DFT results

Q: What does HSE06 give for a (0 0 1)-oriented SrOsO3 surface in C2/m, No. 12 (film 12.3 angstroms in thickness)?
A: The theoretical bandgap is 0.58 eV.

Q: What does PBEsol give for a (0 0 1)-oriented Au3Ag2In2 surface in C2/m, No. 12 (film 12.9 angstroms in thickness)?
A: The theoretical bandgap is 0.00 eV.

Q: What does HISS give for a (1 1 0)-oriented RbAgC2 surface in P4/mmm, No. 123 (film 15.8 angstroms in thickness)?
A: The theoretical bandgap is 3.90 eV.

Q: What does HSE06+D3 give for a 2D sheet of W2S3Se in Pc, No. 7 (2 monolayers)?
A: The theoretical bandgap is 1.87 eV.

Task: estimate the r2SCAN+rVV10 result for H3OBr in R3m, No. 160 (remark: doubtful: it relaxed to a cell whose proportions differ from the given one's by over 8%).
Answer: theoretical bandgap 4.94 eV

Q: What does GW (G0W0@PBEsol) give for Sc3AlAs4S16 in I-4, No. 82?
A: The theoretical bandgap is 2.78 eV.

Task: estimate the PBEsol result for a (1 1 0)-oriented Cs2CrF6 surface in Fm-3m, No. 225 (film 12.6 angstroms in thickness).
Answer: theoretical bandgap 0.00 eV

Task: estimate the HSE06 result for Sc3Cu in Immm, No. 71.
Answer: theoretical bandgap 0.00 eV